Computed values

According to DFT-PBEsol, Zn on the Li site (Zn_{Li}) (site 2 of 3) in Li5NbO5 in C2/m (substitution level 1/15) (remark: doubtful) has a net μ_spin per cell of 0.294 μB and a largest single-site spin moment (m_max) of 0.086 μB.